{"formula": "InGa3Al2N6", "sg": "Cm", "case": "biaxial ε∥ = +1.5%, (010) plane", "xc": "DFT (PBEsol)", "lattice constant a [Å]": 17.03, "lattice constant b [Å]": 3.177, "lattice constant c [Å]": 5.284, "density [g/cm³]": 5.368, "mean distance to the nearest neighbour [Å]": 1.941, "shortest distance from Ga to its first shell of neighbours [Å]": 1.930}